Relaxed structures from a DFT study of Sb on Cd's site in CdTe (F-43m)

They can include metastable forms, forms that only their symmetry keeps from distorting, and reference structures, such as a clean host or a free molecule. Many lattices were held, and may come from another functional. Learned potentials proposed many of the starting structures, and made any amorphous part.

A supercell with the defect (107 Cd, 1 Sb and 108 Te atoms, charge +1), relaxed in r2SCAN:
216
Lattice="0 0 19.6721 0 19.6724 0 -19.6724 0 0" pbc="T T T"
Cd -13.114 0.028 0
Cd -0.007 0.007 0.002
Cd -16.401 3.28 0
Cd -9.829 3.28 -0.001
Cd -3.277 3.278 0
Cd -13.115 6.534 0
Cd -6.546 6.546 0.002
Cd -9.789 9.789 0.03
Cd -3.28 9.829 0
Sb -13.102 13.106 0.009
Cd -6.534 13.115 0
Cd -0.028 13.114 0.001
Cd -3.28 16.401 0
Cd -16.443 16.443 0.052
Te -18.037 1.642 1.639
Te -11.472 1.646 1.643
Te -4.914 1.645 1.644
Te -14.756 4.913 1.642
Te -8.195 4.918 1.64
Te -1.645 4.914 1.644
Te -11.479 8.188 1.636
Te -4.918 8.195 1.64
Te -8.188 11.478 1.636
Te -1.646 11.472 1.643
Te -18.054 14.754 1.642
Te -4.913 14.756 1.642
Te -1.642 18.037 1.639
Te -14.753 18.054 1.642
Te -18.051 8.178 1.652
Te -14.86 11.392 1.723
Te -11.39 14.862 1.725
Te -8.177 18.052 1.652
Cd -16.407 0.017 3.291
Cd -9.833 0.016 3.282
Cd -3.279 0.005 3.283
Cd -13.115 3.28 3.286
Cd -6.555 3.282 3.282
Cd -0.005 3.279 3.283
Cd -16.397 6.543 3.283
Cd -9.829 6.549 3.286
Cd -3.282 6.555 3.282
Cd -13.084 9.789 3.326
Cd -6.549 9.829 3.286
Cd -0.015 9.833 3.282
Cd -9.788 13.084 3.326
Cd -3.28 13.115 3.286
Cd -16.458 13.16 3.342
Cd -6.543 16.397 3.284
Cd -0.017 16.407 3.291
Cd -13.16 16.458 3.343
Te -14.754 1.642 4.922
Te -8.193 1.643 4.922
Te -1.639 1.64 4.921
Te -18.036 4.914 4.923
Te -11.475 4.918 4.92
Te -4.918 4.918 4.921
Te -14.764 8.183 4.932
Te -8.197 8.197 4.918
Te -1.643 8.193 4.922
Te -18.051 11.463 4.937
Te -11.478 11.479 4.927
Te -4.918 11.475 4.92
Te -14.755 14.755 4.936
Te -8.183 14.764 4.932
Te -1.642 14.754 4.923
Te -18.035 18.035 4.92
Te -4.914 18.036 4.923
Te -11.463 18.052 4.938
Cd -13.118 0.015 6.572
Cd -6.554 0.004 6.561
Cd -0.004 0.004 6.562
Cd -16.398 3.278 6.563
Cd -9.833 3.282 6.56
Cd -3.279 3.279 6.56
Cd -13.113 6.546 6.569
Cd -6.556 6.556 6.559
Cd -0.004 6.554 6.56
Cd -16.397 9.831 6.572
Cd -9.829 9.829 6.566
Cd -3.282 9.833 6.56
Cd -13.114 13.114 6.581
Cd -6.546 13.113 6.569
Cd -0.015 13.118 6.572
Cd -16.406 16.406 6.573
Cd -9.831 16.397 6.572
Cd -3.278 16.398 6.563
Te -18.034 1.638 8.199
Te -11.471 1.645 8.201
Te -4.916 1.64 8.198
Te -14.757 4.914 8.201
Te -8.194 4.918 8.197
Te -1.64 4.916 8.198
Te -18.036 8.192 8.201
Te -11.475 8.195 8.197
Te -4.918 8.194 8.197
Te -14.756 11.473 8.202
Te -8.195 11.475 8.197
Te -1.645 11.471 8.201
Te -18.037 14.754 8.2
Te -11.473 14.756 8.202
Te -4.914 14.757 8.201
Te -14.754 18.037 8.2
Te -8.192 18.036 8.201
Te -1.638 18.034 8.199
Cd -16.397 0.003 9.838
Cd -9.832 0.005 9.836
Cd -3.278 0.003 9.837
Cd -13.116 3.277 9.838
Cd -6.555 3.28 9.835
Cd -0.002 3.278 9.837
Cd -16.398 6.552 9.837
Cd -9.833 6.555 9.833
Cd -3.279 6.555 9.835
Cd -13.115 9.829 9.835
Cd -6.555 9.833 9.833
Cd -0.005 9.832 9.836
Cd -16.401 13.115 9.835
Cd -9.829 13.115 9.835
Cd -3.277 13.115 9.837
Cd -13.115 16.401 9.835
Cd -6.552 16.398 9.837
Cd -0.003 16.398 9.838
Te -14.756 1.639 11.475
Te -8.193 1.64 11.475
Te -1.638 1.638 11.477
Te -18.034 4.915 11.476
Te -11.471 4.914 11.47
Te -4.916 4.916 11.475
Te -14.754 8.192 11.473
Te -8.193 8.193 11.472
Te -1.64 8.193 11.475
Te -18.037 11.476 11.473
Te -11.472 11.472 11.469
Te -4.914 11.471 11.47
Te -14.756 14.756 11.469
Te -8.192 14.754 11.473
Te -1.64 14.756 11.475
Te -18.033 18.033 11.477
Te -11.476 18.037 11.473
Te -4.915 18.034 11.476
Cd -13.113 0.007 13.108
Cd -6.552 0.004 13.111
Cd -0.001 0.001 13.114
Cd -16.397 3.277 13.112
Cd -9.832 3.279 13.109
Cd -3.278 3.278 13.113
Cd -13.118 6.543 13.1
Cd -6.554 6.554 13.111
Cd -0.004 6.552 13.111
Cd -16.407 9.824 13.097
Cd -9.832 9.833 13.099
Cd -3.279 9.832 13.11
Cd -13.114 13.114 13.087
Cd -6.542 13.118 13.1
Cd -0.008 13.113 13.107
Cd -16.394 16.394 13.104
Cd -9.824 16.407 13.097
Cd -3.276 16.397 13.112
Te -11.463 8.177 14.735
Te -14.754 11.473 14.733
Te -8.177 11.463 14.736
Te -18.038 14.76 14.749
Te -11.473 14.753 14.733
Te -14.76 18.038 14.749
Te -18.033 1.638 14.754
Te -11.476 1.642 14.75
Te -4.915 1.638 14.753
Te -14.754 4.915 14.75
Te -8.192 4.914 14.751
Te -1.638 4.916 14.753
Te -18.035 8.195 14.752
Te -4.914 8.192 14.751
Te -1.642 11.476 14.75
Te -4.915 14.754 14.75
Te -8.195 18.035 14.752
Te -1.638 18.033 14.754
Cd -13.16 9.772 16.329
Cd -16.442 13.064 16.346
Cd -9.773 13.159 16.33
Cd -13.063 16.442 16.346
Cd -16.394 0.011 16.393
Cd -9.823 0.018 16.38
Cd -3.276 0.003 16.39
Cd -13.115 3.28 16.387
Cd -6.552 3.278 16.389
Cd -0.003 3.276 16.39
Cd -16.406 6.542 16.381
Cd -9.831 6.543 16.39
Cd -3.278 6.552 16.389
Cd -6.542 9.831 16.39
Cd -0.017 9.824 16.38
Cd -3.28 13.115 16.387
Cd -6.542 16.406 16.381
Cd -0.011 16.394 16.393
Te -11.392 11.391 17.926
Te -14.756 1.646 18.031
Te -8.192 1.642 18.033
Te -1.64 1.64 18.031
Te -18.037 4.915 18.033
Te -11.473 4.913 18.031
Te -4.914 4.914 18.03
Te -14.755 8.178 18.032
Te -8.183 8.183 18.023
Te -1.642 8.192 18.033
Te -18.053 11.473 18.034
Te -4.913 11.473 18.031
Te -14.818 14.818 17.971
Te -8.179 14.755 18.032
Te -1.646 14.756 18.031
Te -18.039 18.039 18.027
Te -4.915 18.037 18.033
Te -11.472 18.054 18.033
Cd -16.457 9.773 19.628
Cd -9.772 16.457 19.627
Cd -6.542 0.015 19.67
Cd -0.015 6.543 19.67
